DFT results

the aqueous cleavage of the Ti-O bond of Ti(OH)3-OSi(OH)3 (a cluster model of a silicate of Ti) by HF2⁻, 3 further explicit waters, etchant at 1 mol/L, a path on which the metal first binds the new group by r²SCAN-D4/SMD//B3LYP-D4 (remark: this method missed its lab check; the change with temperature is unreliable; the metal has fewer neighbors than in many solids, so may react far more easily than its film; the metal may hold too few waters; ωB97M-V's barriers on metals are below measured ones; forms with a further bridge, which can be much lower, were left out) => per-bond log10 TST rate (rate in s⁻¹) for 1 M etchant at T = 80 °C 6.4
Ge-O bond breaking by HF₂⁻(aq) in GeO₂ modeled as a Ge(OH)F₂-OGe(OH)₃ cluster, 3 additional explicit H₂O, etchant at 1 mol L⁻¹, associative reaction path by ωB97M-V/C-PCM//B3LYP-D4 (remark: this method missed its lab check; the change with temperature is unreliable) => per-bond log10 TST rate (rate in s⁻¹) for 1 M etchant at T = 80 °C 7.4
cleavage of the Si-O bond in the hydrogen silsesquioxane model cluster SiH(OH)₂-OSiH₃ by aqueous OH⁻, 3 additional explicit H₂O, etchant at 1 mol L⁻¹, associative reaction path by PBE0-D3(BJ)/SMD//B3LYP-D4 (remark: this method missed its lab check; the change with temperature is unreliable) => per-bond log10 TST rate (rate in s⁻¹) for 1 M etchant at T = 80 °C 4.5
Si–O bond cleavage in SiF₃-OSi(OH)F₂ (a cluster model of SiO₂) by HF together with H₃O⁺ in aqueous solution, 3 more waters included explicitly, 1 mol dm⁻³ etchant with its components already associated, proceeds associatively by ωB97M-V/C-PCM//B3LYP-D4 (remark: this method missed its lab check; the change with temperature is unreliable) => log10(k_Eyring/s⁻¹) per bond at 80 °C with 1 mol/L pre-associated etchant 2.6
acidic hydrolysis of Si(NH₂)(OH)₂-OSiH₃ (a SiON cluster model) at the Si-O bond by H₃O⁺ in aqueous solution, 3 additional explicit H₂O, etchant at 1 mol L⁻¹, associative reaction path by DLPNO-CCSD(T)/CBS//B3LYP-D4 plus ωB97M-V/SMD solvation (remark: this method missed its lab check; the change with temperature is unreliable; probably overstates the barrier, as another protonated group would leave first) => per-bond log10 TST rate (rate in s⁻¹) for 1 M etchant at T = 80 °C 7.3, per-bond log10 TST rate (rate in s⁻¹) for 1 M etchant at T = 160 °C 6.4
the aqueous cleavage of the Si-O bond of Si(OSiH3)(OH)2-OSiH3 (a cluster model of SiO2) by F⁻ with NH4⁺, 3 further explicit waters, etchant at 1 mol/L, its parts already together, associative path by PBE0-D3(BJ)/SMD//B3LYP-D4 (remark: this method missed its lab check; the change with temperature is unreliable) => log10(k_Eyring/s⁻¹) per bond at 80 °C with 1 mol/L pre-associated etchant 1.4
aqueous Si(OSiH₃)₂(OH)-OSiH₃ + H₂SO₄ reaction (Si–O cleavage, SiO₂ cluster model), 3 more waters included explicitly, 1 mol dm⁻³ etchant with its components already associated, proceeds associatively by r²SCAN-D4/SMD//B3LYP-D4 (remark: this method missed its lab check; the change with temperature is unreliable) => log10(k_Eyring/s⁻¹) per bond at 80 °C with 1 mol/L pre-associated etchant 0.7, log10(k_Eyring/s⁻¹) per bond at 160 °C with 1 mol/L pre-associated etchant 1.0
the aqueous oxidation of the Si-H bond of Si(SiH3)3-H (a cluster model of silicon) by H2O2 with HF, 3 further explicit waters, etchant at 1 mol/L, its parts already together, one-step oxidation by LC-ωPBE-D3(BJ)/SMD//B3LYP-D4 (remark: this method missed its lab check; the change with temperature is unreliable; B3LYP-D4 and ωB97M-V disagree, so the saddle may be misplaced) => log10(k_Eyring/s⁻¹) per bond at 80 °C with 1 mol/L pre-associated etchant -15.5
aqueous silicon–silicon bond oxidation in the SiH₂F–SiH₃ cluster model of Si with peracetic acid as the oxidizer, with 3 extra water molecules treated explicitly, 1 mol L⁻¹ etchant, oxidation via a multistep mechanism by LC-ωPBE-D3(BJ)/SMD//B3LYP-D4 (remark: this method missed its lab check; the change with temperature is unreliable) => per-bond log10 TST rate (rate in s⁻¹) for 1 M etchant at T = 80 °C -2.5
the aqueous cleavage of the Ge-Ge bond of GeH2(GeH3)-GeH3 (a cluster model of germanium) by HO2⁻ (keeping its O-O bond), 3 further explicit waters, etchant at 1 mol/L, direct path with no adduct by r²SCAN-D4/SMD//B3LYP-D4 (remark: this method missed its lab check; the change with temperature is unreliable; ωB97M-V's barriers for Ge and SiGe are far above those from measured etch rates) => per-bond log10 TST rate (rate in s⁻¹) for 1 M etchant at T = 80 °C -3.0
Ta-O bond breaking by acid hydrolysis (H₃O⁺, aqueous) in the TaO(OH)₂-OTaO(OH)₂ cluster model of Ta₂O₅, extra explicit H2O: 3, etchant: 1 mol/L, reaction type: hydrolysis by ωB97M-V/C-PCM//B3LYP-D4 (remark: this method missed its lab check; the change with temperature is unreliable; the metal has fewer neighbors than in many solids, so may react far more easily than its film; the metal may hold too few waters; ωB97M-V's barriers on metals are below measured ones; forms with a further bridge, which can be much lower, were left out) => per-bond log10 TST rate (rate in s⁻¹) for 1 M etchant at T = 80 °C -3.5, per-bond log10 TST rate (rate in s⁻¹) for 1 M etchant at T = 160 °C -0.4
aqueous cleavage of the Ge-Si bond of Ge(OSiH3)2(SiH3)-SiH3 (a cluster model of SiGe under its native oxide) by HF, 3 additional explicit H₂O, etchant at 1 mol L⁻¹, associative reaction path by LC-ωPBE-D3(BJ)/SMD//B3LYP-D4 (remark: this method missed its lab check; the change with temperature is unreliable; ωB97M-V's barriers for Ge and SiGe are far above those from measured etch rates) => per-bond log10 TST rate (rate in s⁻¹) for 1 M etchant at T = 80 °C -12.8